α-cristobalite SiO2(101) slab with 4.9 single Si–OH groups per square nanometer of surface, reaction O-H* + Si3H8 → O-SiH2(SiH3)* + SiH4 (first ligand exchange), A_cell = 1.63 nm² by RPBE//r²SCAN+rVV10 (remark: not checked against measurements) → E_ads before reaction (negative = bound) 0.33 eV, overall reaction energy ΔE (isolated reactants → isolated products) -0.58 eV, reaction energy from separated reactants to separated products at the most favorable site found -0.49 eV, reaction energy ΔEr before product desorption, referenced to the separated reactants -0.43 eV, gaseous product desorption energy -0.14 eV
β-phase Si3N4(0001) with surface densities of 6.0 nm⁻² for fluorine and 6.0 nm⁻² for NH, ligand transfer F* + Hhfac → hfac* + HF, which hands hfac to a top Si atom (originally bonded to 3 N and 1 F), 1.50 nm² slab cell by ωB97M-V//r²SCAN+rVV10 (remark: not checked against measurements) → reactant adsorption energy before reaction (negative means binding) -0.64 eV, ΔE from separated reactants to adsorbed products, prior to desorption 0.28 eV, E_rxn for the most stable form of the surface found, isolated reactants to isolated products 0.47 eV
otherwise H-covered Si(001)-2×1 with rebonded SB steps, reaction PH2C(CH3)3(g) → PH2* + C(CH3)3* (dissociative adsorption) at two neighbouring rebonded atoms at a step's foot (bare Si and bare Si), 4.73 nm² cell by r²SCAN+rVV10 (remark: not checked against measurements) → reactant adsorption energy (negative if bound) -1.63 eV, reaction energy from separated reactants to product -2.83 eV
Ge(111), with one Br on each top Ge atom, etch step Br2(g) → Br (on a further Br) + Br (on the site's neighbour Br and a further Br), with none of the surface's bonds parted (the first reaction of Br2 near the Ge-Ge back bond of (*Ge)3GeBr), 1.25 nm² cell by r²SCAN+rVV10 (remark: not checked against measurements) → E_ads of the reactant (negative if bound) -0.23 eV, product energy relative to the separated reactants 1.57 eV